DFT results

Calculations on ferrous selenate (#31) with r2SCAN (remark: not the ground state) yield an E$_{form}$ of -0.90 eV per atom. Calculations on In$_{6}$Ag$_{3}$Ba$_{2}$ (#157) with r2SCAN yield a lattice constant a of 8.677 Å and a lattice constant c of 4.696 Å. Calculations on In on the Zn site (In$_\text{Zn}$) in ordered Cd$_{0.75}$Zn$_{0.25}$Se (#215) (1 in 4) with PET-OMat-S (machine-learned potential) yield a ΔE$_{sub}$ of 0.54 eV. Calculations on the (010) surface of Ba2MgAl2As4 (C2/m) (4.0 Å film) with SCAN+rVV10 (remark: doubtful: it includes the strain energy of another functional's geometry) yield a specific surface energy of 0.63 J m-2.